{"compound": "excess Hf atom in non-crystalline Ta75Si25", "system": "inserted into the largest voids, then relaxed, average over sites", "method": "DFT (r2SCAN)", "remark": "this method missed its lab check; a learned potential made the glass; single hops understate the barrier to diffusion", "lowest single-hop migration barrier [eV]": 1.73, "saddle-point energy of the lowest-barrier hop relative to bulk Hf [eV]": 3.44}
{"compound": "an extra Sb atom in amorphous TaB2", "system": "relaxed from the largest voids, mean over sites", "method": "PBEsol on r2SCAN geometries", "remark": "the same calculation in r2SCAN missed its lab check; a learned potential made the glass; other atoms move most in some hops; single hops understate the barrier to diffusion", "lowest single-hop migration barrier [eV]": 2.84, "saddle-point energy of the lowest-barrier hop relative to bulk Sb [eV]": 6.20}
{"compound": "excess Na atom in non-crystalline Ta39Al14N47", "system": "inserted into the largest voids, then relaxed, average over sites", "method": "PBEsol on r2SCAN geometries", "remark": "the same calculation in r2SCAN missed its lab check; a learned potential made the glass; other atoms move most in some hops; single hops understate the barrier to diffusion", "lowest single-hop migration barrier [eV]": 1.73, "saddle-point energy of the lowest-barrier hop relative to bulk Na [eV]": 2.61}
{"compound": "excess Ti atom in non-crystalline Ta40W35Si25", "system": "inserted into the largest voids, then relaxed, average over sites", "method": "DFT (r2SCAN)", "remark": "this method missed its lab check; a learned potential made the glass; other atoms move most in some hops; the glass settled further at some sites; single hops understate the barrier to diffusion", "lowest single-hop migration barrier [eV]": 1.17, "saddle-point energy of the lowest-barrier hop relative to bulk Ti [eV]": 1.85}